DFT results

With r²SCAN+rVV10, we obtain for an Al atom (bonded to 3 O and Al of the surface) of the adsorbed product of the step O-H* + (O)2AlEt* → (O)3Al* + C2H6 (earlier: AlEt3 monomer binds at O-H and loses Et as C2H6, then the grafted group loses Et as C2H6 to another O-H) on α-Al2O3 (0001) (hydroxylated, bridging OH: 15.3 nm⁻²) (coverage 0.73 per nm²) (remark: the product may have lower forms) a shortest bond length Al-O (to the surface) of 1.72 Å, a longest bond length Al-O (to the surface) of 1.74 Å, a bond length Al-Al (to the surface) of 2.68 Å and a height above the adsorbate-free surface's top heavy atom of -0.5 Å.